Calculated properties

LaLuO3 (lanthanum lutetium oxide) in P3m1, no. 156, -1.6% [0001] uniaxial strain by PBE+D3(BJ) → volume 14.5 Å³/atom
ordered PbZr0.5Ti0.5O3 in Pmm2, no. 25, +3% isotropic strain within the (001) plane by PBEsol → volume 13.8 Å³/atom